DFT results

1. thermal ALD of CoSi on Co/Si-terminated CoSi(100) from CoCl2, then Si2Cl6, then H2, doses: 10 Pa for 2 s then 100 Pa for 10 s then 100 Pa for 10 s, with 5 s purges: a mean-field microkinetic model on optB88-vdW//rev-vdW-DF2 (worse than guessing on published processes) (remark: this model missed its lab check; growth from the precursor alone may be false; some by-products' volatility is assumed; no growth of CoSi; that may be false, as this functional puts deposition too far uphill) net number of Co atoms deposited per unit area per cycle at 100 °C 0.00 atoms/nm², net number of Si atoms deposited per unit area per cycle at 100 °C 0.00 atoms/nm²